Simulation summary

A two-dimensional crystal of trigonal InGaSe2 (P-3m1) (4-layer stack) was studied in PBEsol+D3(BJ), where its computed minimum direct energy gap equals 0.710 eV.